Simulation summary

We ran optB88-vdW on ZrPt₂Si₃ in #26 (remark: doubtful: it includes the strain energy of another functional's geometry) and found that its formation energy per atom is -0.58 eV/atom.
When Ca3CdO4 in Cmmm is calculated with DFT-PBE, the theoretical energy gap is 2.74 eV.
We ran DFT (LDA) on NbPtS2Se2 in P3m1 and found that its N(E) within ~0.2 eV of E_F is 0.463 states/eV per atom.
When LuNi₂B₂C in #139 (biaxially strained by +2.4% in the (110) plane) is calculated with DFT-PBEsol, the cell volume per atom is 10.6 Å^3/atom.
Measurements on unstrained SrCoO3 (cubic perovskite, Pm-3m) find an ordered moment of 2.1 μB (polycrystal, for Co, electrochemical synthesis). We ran optB88-vdW on cubic SrCoO₃ (under biaxial strain of -2.4% in the (001) plane, other dimensions fixed) and found that its N(E) within ~0.2 eV of E_F is 0.673 states/eV per atom, its spin polarization around the Fermi energy is -76.01 % and its max. atomic spin moment m_s is 1.821 μB.
We ran DFT (LDA) on GeO in #31 and found that its cell volume per atom is 14.6 Å^3/atom.
When WAs in #109 is calculated with SCAN, the formation energy per atom is 0.22 eV/atom.
When Ba₃Sn₂Te₇ in #139 is calculated with DFT-PBEsol, the cell volume per atom is 36.2 Å^3/atom.
We ran DFT-PBE on SnWO₅ in #107 (remark: doubtful: it includes the strain energy of another functional's geometry) and found that its formation energy per atom is -1.66 eV/atom.
When Mg₃Hg₃S₅Se in #156 is calculated with DFT (r2SCAN), the harmonic average of the effective mass of holes over crystal directions is 0.305 m0.
We ran DFT (r2SCAN) on ordered LiTa₀.₅Nb₀.₅O₃ in #146 and found that its cell volume per atom is 11.2 Å^3/atom.
We ran EAM (force field) on CoCu3Al3 in R3m (remark: doubtful: it relaxed to a cell whose proportions differ from the given one's by over 8%) and found that its lowest q = 0 optical phonon frequency ν_opt (minus sign if imaginary) is 40.88 cm-1.